According to B3LYP-D4/C-PCM with no outer waters, aqueous [Ru(C5H7O2)(H2O)4]⁺ (octahedral, singlet, ligand bound by 2 carbonyl O; ligand, in any protonation state: acetylacetonate) (remark: a structure keeps a stray imaginary mode) has a bond length from Ru to the ligand's carbonyl O of 2.023 Å, a minimum Ru–O(H2O) bond distance of 2.141 Å and a maximum Ru–O distance to coordinated water of 2.181 Å.